First-principles data

## the aqueous cleavage of the Si-Ge bond of Si(OH)F2-GeH3 (a cluster model of SiGe) by F⁻, 3 further explicit waters, etchant at 1 mol/L, associative path
ωB97M-V/SMD//B3LYP-D4 results
remark: this method missed its lab check; the change with temperature is unreliable; ωB97M-V's barriers for Ge and SiGe are far above those from measured etch rates
Gibbs free energy barrier at 80 °C (largest rise from the reactants or any preceding minimum): 50.6 kJ/mol
log10 of the per-bond transition state theory rate in s⁻¹ at 80 °C in 1 M etchant: 5.4

## reaction of the F⁻ anion with ScCl₂(H₂O)–OSc(OH)₂(H₂O) (model compound for Sc₂O₃) that cleaves the Sc–O linkage in water, 3 further explicit waters, etchant at 1 mol/L, a path on which the metal first binds the new group
ωB97M-V/SMD//B3LYP-D4 results
remark: this method missed its lab check; the change with temperature is unreliable; another path, with a much lower barrier, may be taken instead; the metal has fewer neighbors than in many solids, so may react far more easily than its film; the metal may hold too few waters; ωB97M-V's barriers on metals are below measured ones; forms with a further bridge, which can be much lower, were left out
Gibbs free energy barrier at 80 °C (largest rise from the reactants or any preceding minimum): 52.0 kJ/mol
log10 of the per-bond transition state theory rate in s⁻¹ at 80 °C in 1 M etchant: 5.2